| Formula | System | Theory | Remark | Result |
|---|---|---|---|---|
| Rh(CH2CHCH2)3* → Rh(CH2CHCH2)2* + CH2CHCH2* on CO/Rh(111) (CO precoverage = 7.6 nm⁻²) | 1.57 nm² cell | harmonic transition-state theory on r²SCAN+rVV10//rev-vdW-DF2 | the same calculation in rev-vdW-DF2 missed its lab check on clean surfaces' barriers; an adsorbed state may be short-lived; the path may rise further; only an estimate, as no saddle converged; the slab's lower magnetic state isn't used; may be too fast, as any rise to the separated fragments isn't counted | log₁₀ of the forward rate constant k_f (s⁻¹) at 200 °C 9.6; log₁₀ of the forward rate constant k_f (s⁻¹) at 300 °C 10.1; log₁₀ of the forward rate constant k_f (s⁻¹) at 400 °C 10.5 |
| dissociation of adsorbed Ir(acac)(CO)2 into adsorbed Ir(acac)(CO) and CO on Ir(211) holding 2.2 Si adatoms per nm² | 1.82 nm² cell, acac: acetylacetonate | harmonic transition-state theory on optB88-vdW//rev-vdW-DF2 | the same calculation in rev-vdW-DF2 missed its lab check on clean surfaces' barriers; may be too fast, as any rise to the separated fragments isn't counted | log₁₀ of the forward rate constant k_f (s⁻¹) at 200 °C 12.5; log₁₀ of the forward rate constant k_f (s⁻¹) at 300 °C 12.7; log₁₀ of the forward rate constant k_f (s⁻¹) at 400 °C 12.8; log10 of the reaction probability per incident gas molecule at 300 °C 0.0 |
| CH3CH2I* dissociating to CH2CH2I* + H* on Ru(0001) at 1.9 chd/nm² | 1.59 nm² cell, chd: 1,3-cyclohexadiene | harmonic transition-state theory on rev-vdW-DF2 | this method missed its lab check on clean surfaces' barriers; only an estimate, as no saddle converged; may be too fast, as any rise to the separated fragments isn't counted; a reactant or product has no intact minimum; further bonds break past the saddle | log₁₀ of the forward rate constant k_f (s⁻¹) at 200 °C 3.3; log₁₀ of the forward rate constant k_f (s⁻¹) at 300 °C 4.9; log₁₀ of the forward rate constant k_f (s⁻¹) at 400 °C 6.0 |